Calculations on the reaction Si-H* + Hf(NEtMe)4 → Si-NEtMe* + HfH(NEtMe)3 (Hf(NEtMe)4 = tetrakis(ethylmethylamido)hafnium) on α-cristobalite SiO$_{2}$(101) (Si-H coverage 4.9 nm⁻²) (1.63 nm² supercell) with r2SCAN+rVV10 (remark: an unconfirmed saddle) yield a Bader net atomic charge of the reacting Si at the saddle point of 3.29 e, a Bader net atomic charge of the reacting H at the saddle point of -0.57 e, a Bader net atomic charge of the reacting Hf at the saddle point of 2.36 e and a Bader net atomic charge of the reacting N at the saddle point of -1.51 e. Calculations on the reaction Cl* + Hf(NEtMe)4 → NEtMe* + HfCl(NEtMe)3 (Hf(NEtMe)4 = tetrakis(ethylmethylamido)hafnium) on β-Si$_{3}$N$_{4}$(0001) terminated with 6.0 Cl/nm² and 6.0 NH/nm² (1.50 nm² supercell) with r2SCAN+rVV10 yield a Bader net atomic charge of the reacting Si at the saddle point of 3.02 e, a Bader net atomic charge of the reacting Cl at the saddle point of -0.74 e, a Bader net atomic charge of the reacting Hf at the saddle point of 2.42 e and a Bader net atomic charge of the reacting N at the saddle point of -1.22 e.